First-principles data

[r2SCAN] B2 NiAl (Pm-3m): density of states N(E) averaged over approximately EF ± 0.4 eV = 0.428 states/eV per atom
[mTASK] Ge2HfTiO6 (R3m), neutral O vacancy defect (Vac_O) (site 1 of 2), 40-atom cell: calculated largest energy gap near the Fermi level = 1.790 eV, calculated E_gap (HOMO-LUMO) = 1.790 eV
[HSE06] Cs2US4 (I4/mmm), Nb substituting for U, 1 in 5: highest spin moment of any atom = 0.106 Bohr magnetons
[r2SCAN] BaSr2O3 (100) (Immm), 5.5 Å film: ionisation energy = 2.77 eV
[PBEsol] CoBiS2 (C2/m): K0 = 97 GPa
[mBEEF] HoFe2B2 (I4/mmm): V/N = 12.1 Å3/atom
[r2SCAN] CaCu2Al (10-10) (R-3m), 12.1 Å film: vacuum work function = 3.63 eV
[OFR2] Nb3AlC2N2 (P3m1), neutral N vacancy (next to 3 Al and 1 Nb), 32-atom cell, from the pure elements (remark: doubtful: it includes the strain energy of another functional's geometry): formation energy = 3.97 eV
[PBEsol] HfZr2Ru9C3 (P-3m1): V/N = 13.2 Å3/atom
[r2SCAN] MoInO4 (I41md): V/N = 12.1 Å3/atom
[r2SCAN] Ca3Zn2Si4 (C2/m): ΔEf = -0.51 eV/atom
[HSE06] BeZn2Se2Te (11-20) (P3m1), 8.0 Å film: conduction band minimum below the vacuum level = 3.18 eV
[HSE06] Ba2IrO4 (100) (I4/mmm), 4.0 Å film (remark: doubtful): vacuum work function = 3.04 eV
[HSE06] SrRh6GeAs3 (P-6m2), Sn substitutional on As (Sn_As), 1 in 9: density of states N(E) averaged over approximately EF ± 0.4 eV = 0.335 states/eV per atom
[PBEsol+DMFT] HP-LaPdSn: calculated band gap Eg = 0.00 eV
[PBEsol] PuSe (Pm-3m), neutral Se vacancy, 32-atom cell, Se-rich: formation energy = 3.90 eV